HSE06 on r²SCAN+rVV10 geometries run on a free-standing (001) film of 6 cation layers cut from polar orthorhombic (Pca21) HfO2, polar axis c, at -3% biaxial strain, bare, faces named by its polarization as cut (remark: not checked against measurements; the film left that phase as it relaxed, and what it became depends on the search; the k-mesh can miss a band edge) finished: ionization potential of the positively poled surface = 8.50 eV, IP on the negative side of the polarization = 8.52 eV, electron affinity χ of the positively poled surface = 3.02 eV, P− surface electron affinity = 3.03 eV, calculated energy gap (counting any surface states) = 5.48 eV
one-shot HSE06 on r²SCAN+rVV10 orbitals and geometries run on unsupported 6-cation-layer ZrO2 (001) slab cleaved from the tetragonal P42/nmc phase, indexed on a 3.6 × 3.6 × 5.2 Å cell, 2×1 cell, bare (remark: this method missed its lab check; the k-mesh can miss a band edge) finished: IE from the bulk valence band edge (two-face mean) = 8.84 eV